{"formula": "tetragonal Ce₂Sc₂Si₂O", "sg": "No. 139", "xc": "DFT-r2SCAN", "computed band gap [eV]": 0.00}
{"formula": "triclinic C₁₂H₁₄MoO₃Si", "sg": "No. 2", "xc": "r2SCAN+rVV10", "computed band gap [eV]": 3.03}